[DFT (r2SCAN)] Ni-site Si at the (110) twin boundary in NiSi (MnP structure type), substituting for Ni 2.7 Å from the boundary plane, one antisite atom per 0.68 nm² (remark: not checked against measurements): solute binding energy relative to a substitutional site in bulk NiSi, negative if bound = -0.20 eV